Ge1 Ni1 Pt1 Si1 (Pm), external pressure of 7.5 GPa by PBEsol -> DOS within ~0.2 eV of EF 0.252 states/eV per atom